DFT results

Task: estimate the r2SCAN+rVV10 result for TaNbW2S8 in P1 (remark: doubtful: it includes the strain energy of another functional's geometry).
Answer: energy of mixing from TaWS4 and NbWS4 in the Cm structure -0.494 meV/atom